crystal, symmetry, functional, result
Ruddlesden–Popper Cs2SnI4, -, r²SCAN+rVV10, calculated energy band gap 0.94 eV
Sr3RhIn3Ge2, P-62m, DFT-HSE06, calculated energy band gap 0.00 eV
Mn2NiSi, I-4m2, DFT-r2SCAN, formation energy per atom -0.31 eV atom⁻¹
Sc2Zn16Ge, R3m, DFT-r2SCAN, EFG V_zz (Ge) -13.6 ×10²¹ V/m²; asymmetry parameter η of the Ge EFG tensor 0.00; Ge quadrupolar coupling constant C_Q (absolute value) 64.3 MHz; highest-frequency Ge NQR line 10.7 MHz
C14H24F4N4Ti, P-1, r²SCAN+rVV10 shifted to the HSE06 gap, n(0) 1.69; high-frequency dielectric constant 2.87; refractive index at 589 nm 1.73; long-wavelength birefringence 0.195; birefringence at 589 nm 0.237; reciprocal dispersive power 23
Rb2LiAlH6, P-3m1, DFT-r2SCAN, effective mass of electrons in the (001) plane 0.44 m₀; electron effective mass along c 0.51 m₀
RbBiBe2Cl8, R-3, r²SCAN+rVV10, energy spacing of the two uppermost valence bands 0.00 eV
ScTi2N3, Immm, DFT-r2SCAN, Fermi-level density of states 0.34 per eV per atom